We ran r²SCAN on K6B2SbAsP2 in P1 and found that its mean shortest distance from Sb to any other atom is 2.100 Å.